Simulation summary

PBEsol gives LaYAl₂O₆ (#155) (+1% biaxial strain in the (0001) plane, other dimensions held) a theoretical smallest direct gap of 4.544 eV.